[HSE06 on r²SCAN geometries] InGaZnO4 in the amorphous phase, Zn atom (bonded to 3 O; 3.46 Å from the defect) at an O vacancy (charge +2; the missing O was bonded to 2 Ga and 1 Zn; nearest metals Ga at 2.3 Å, Zn at 2.4 Å, Ga at 2.4 Å, Ga at 3.1 Å and In at 3.5 Å) (remark: such values missed their lab check; a learned potential made the glass): C_Q (e²qQ/h) of ⁶⁷Zn = 51.4 MHz